First-principles data

| crystal | system | theory | remark | EA [eV] |
|---|---|---|---|---|
| SnBiInSe4 | sheet | LDA | doubtful | 5.25 |
| TiS2 | sheet, at the lattice parameters of HfS2 | HSE06 | - | 5.39 |
| TiSnTeSSe2 | sheet, strained +2% along both in-plane axes | HSE06 | doubtful: the step to a band edge, which was taken from another method's bands, may not hold here | 5.71 |
| Pb2Sn2I7Br | sheet, +1% biaxial strain in its plane | r2SCAN | doubtful | 3.96 |
| Cu2WS4 | sheet | HSEsol | - | 3.94 |
| WMoSe4 | sheet, strained +4% along both in-plane axes | LDA | - | 4.42 |
| WMoSe3Te | sheet, uniaxially strained in-plane by +1.5%, normal to a shortest lattice vector | PBE | doubtful | 4.07 |
| Sn2PtSSe5 | sheet | r2SCAN | doubtful | 4.73 |